Task: estimate the DFT-LDA result for trigonal Sn2PtSe6 (P-3m1) (remark: doubtful: it includes the strain energy of another functional's geometry).
Answer: formation energy per atom -0.36 eV per atom

Task: estimate the DFT-LDA result for Sb3N5 (Imm2) (remark: doubtful: it relaxed to a cell whose proportions differ from the given one's by over 8%).
Answer: formation energy per atom 0.57 eV per atom

Task: estimate the DFT (PBE) result for Bi2TiAlO6 (P4/mmm).
Answer: formation energy per atom -1.99 eV per atom

Task: estimate the DFT-LDA result for eta-Ta2N3 (Pnma) (remark: doubtful: it includes the strain energy of another functional's geometry).
Answer: formation energy per atom -1.49 eV per atom

Task: estimate the DFT-LDA result for rhombohedral CrTaN2 (R-3m) (remark: doubtful: it includes the strain energy of another functional's geometry).
Answer: formation energy per atom -1.27 eV per atom

Task: estimate the DFT (PBEsol) result for rhombohedral SrZnSeTe (R3m).
Answer: formation energy per atom -0.97 eV per atom

Task: estimate the LAK result for Mg2SnTiO6 (Pmm2).
Answer: formation energy per atom -2.53 eV per atom

Q: What does r2SCAN meta-GGA give for monoclinic SnPbGa2P2As2 (Cm)?
A: The formation energy per atom is -0.05 eV per atom.